## monoclinic ordered Hf$_{0.5}$Ti$_{0.5}$Si$_3$O$_8$ [C2]
MACE-MPA-0 (machine-learned potential) results
formation energy: -3.0 eV/atom

## TaNbP2 [Pc]
PBEsol results
formation energy: -1.1 eV/atom

## Hf3S5Se [Cm], sheet, 1 layer
r2SCAN+D3(BJ) results
formation energy: -1.8 eV/atom

## rhombohedral Li$_2$Zn [R3m]
PBE+D4 results
formation energy: 0.0 eV/atom